Computed values

Task: estimate the PBEsol on HSE06 geometries result for F on O's site next to N on O's site in InGaZnO4 [P2/m] (Ga and Zn ordered in rows, charge +1, spin 1/2, on the O site with 2 Ga and 2 Zn at a mean 2.03 Å and the O site with 3 In and 1 Zn at a mean 2.12 Å, about Cs symmetry, nucleus: In with 5 O at 2.10 to 2.20 Å and 1 F at 2.30 Å, 3.3 Å from the atom with the most spin) (remark: the isotropic part lacks core polarization).
Answer: isotropic ¹¹⁵In hyperfine coupling a -21.2 MHz and axial ¹¹⁵In hyperfine coupling b (A∥ = a + 2b) 0.28 MHz

Task: estimate the HSE06 result for a Fe-for-In substitution (FeIn) in cubic In2O3 (charge +2, spin 3/2, on the In site with 6 O at a mean 2.18 Å, about S6 symmetry, nucleus: In with 6 O at 2.13 to 2.23 Å, 6.35 Å from the atom with the most spin, mean of 6 alike) (remark: the isotropic part lacks core polarization).
Answer: isotropic ¹¹⁵In hyperfine coupling a 1.00 MHz and axial ¹¹⁵In hyperfine coupling b (A∥ = a + 2b) 0.07 MHz